Simulation summary

At the r²SCAN+rVV10 level, a surface Mo atom (bonded to 10 Mo, and to Cl of the adsorbate; level with the adsorbate-free surface's top heavy atom; one of 9 alike) beside reacted GeCl4 (split into Ge (on Mo) and 4 × Cl (on Mo)) on pristine molybdenum (110) substrate (surface concentration Γ = 0.89 nm⁻²) (remark: other products may be lower) shows a shortest Mo–Mo bond of 2.64 Å, a largest bond length d(Mo–Mo) of 3.16 Å and an interatomic distance of the Mo-Cl bond (substrate to adsorbate) of 2.56 Å.